Simulation summary

β-silicon nitride in No. 176, C_{i} center, q = +2, point group Cs by HSE06 at r²SCAN's lattice (remark: the structure may be metastable in r2SCAN) -> mean distance from C to 2 N neighbours (for the defect's C) 1.382 Å